First-principles data

rev-vdW-DF2 predicts that SrGeF6 (space group Fm-3m) (-2.4% biaxial strain in the (111) plane) has an E_strain of 2.635 meV per atom and an average in-plane normal stress (+ tensile, − compressive) of -0.797 GPa.
PBE0-1/3 predicts that BeHg2Zn2Te5 (space group R3m) has a calculated smallest valence-to-conduction band gap at the same k-point of 2.319 eV.
LDA predicts that PbGeS2 (space group R-3m) has an E_f of -0.5 eV/atom.
PBEsol gives La2NbVO8 (space group I-4m2) a static dielectric constant κ of 12.